CsRbIn₂Cl₄ in P2/m by r2SCAN+rVV10 -> electron band mass 0.53 mₑ
RaPb₄Se₅ in Immm by r2SCAN+rVV10 -> electron band mass 0.40 mₑ
NiC₈H₁₂S₄ in P1̄ by r2SCAN+rVV10 -> electron band mass 2.40 mₑ
KMn₂PdBr₈ in P1̄ by r2SCAN+U+rVV10 -> electron band mass 1.70 mₑ
BaSrLaWO₆ in P1̄ by r2SCAN+U -> electron band mass 1.20 mₑ
Sr₆YAl(BO₃)₆ in R3̄ by r2SCAN meta-GGA -> electron band mass 0.54 mₑ
KCoAu₃(CN)₆ in P312 by r2SCAN meta-GGA -> electron band mass 3.50 mₑ
CaYMo₂O₆ in Pm by r2SCAN+U -> electron band mass 5.50 mₑ
Cs₂Cu₂ThTe₄ in C2/m by r2SCAN+rVV10 -> electron band mass 0.59 mₑ
SrGa₄Te₇ in Pmn2₁ by r2SCAN+rVV10 -> electron band mass 0.46 mₑ
SrMg5P4 in P-3m1 by r2SCAN meta-GGA -> electron band mass 0.48 mₑ
Zn₂TiO₄ in C2/m by r2SCAN meta-GGA -> electron band mass 2.00 mₑ
FrRbH₂Cl₄ in I422 by r2SCAN+rVV10 -> electron band mass 0.42 mₑ
PaSeSBr in P3m1 by r2SCAN+rVV10 -> electron band mass 11.00 mₑ
KSrTaS₄ in P2₁/m by r2SCAN+rVV10 -> electron band mass 1.20 mₑ
CsRbHfO₃ in Cmcm by r2SCAN meta-GGA -> electron band mass 0.44 mₑ
Rb₂HgBrCl₃ in Immm by r2SCAN+rVV10 -> electron band mass 0.60 mₑ
MnTaMoO₆ in P4₂nm by r2SCAN+U -> electron band mass 3.00 mₑ
TlAlF₄ in C2/c by r2SCAN meta-GGA -> electron band mass 0.85 mₑ
CaMg₃₀ZnO₃₂ in P4/mmm by r2SCAN meta-GGA -> electron band mass 0.38 mₑ
Na₃AcNp₂Te₆ in C2/m by r2SCAN+rVV10 -> electron band mass 0.45 mₑ
FrSrAsO₄ in P2₁/m by r2SCAN meta-GGA -> electron band mass 0.42 mₑ
Rb₃Ce₂ScTe₆ in C2/m by r2SCAN+rVV10 -> electron band mass 5.20 mₑ
RbPdPS₄ in I4/mcm by r2SCAN+rVV10 -> electron band mass 0.73 mₑ
Ba₇Ir(BO₃)₆ in R3̄ by r2SCAN meta-GGA -> electron band mass 29.00 mₑ
alpha-AlO(OH) by r2SCAN meta-GGA -> electron band mass 0.42 mₑ
CuInSnSe4 in I-4 by r2SCAN+rVV10 -> electron band mass 0.13 mₑ
K₂Cd₂TeO₆ in C2/m by r2SCAN meta-GGA -> electron band mass 0.39 mₑ
Cd₂PdO₄ in Pbam by r2SCAN meta-GGA -> electron band mass 1.60 mₑ
Li₅VO₄ in P1̄ by r2SCAN+U -> electron band mass 19.00 mₑ
Rb₂CuCl₃ in Pnma by r2SCAN+rVV10 -> electron band mass 0.43 mₑ
Cs₂GeTe₄ in Pnma by r2SCAN+rVV10 -> electron band mass 0.55 mₑ